C54 TiSi2 [Fddd], Hf substituting for Ti, 25% Hf | rev-vdW-DF2 | density of states within about 0.4 eV of the Fermi energy: 0.352 states/eV per atom
InAlO3 [R32], neutral Al vacancy, 40-atom cell | DFT-PBEsol | net spin magnetic moment per cell: 3 μ_B | maximum atom-resolved spin moment: 0.268 μ_B
NbTiSr2O6 [I4/m, No. 87] | AM05 | density of states within about 0.4 eV of the Fermi energy: 0.201 states/eV per atom
L21 InAu2Lu, neutral Lu on the In site (Lu_In), 32-atom cell | LAK | density of states within about 0.4 eV of the Fermi energy: 0.364 states/eV per atom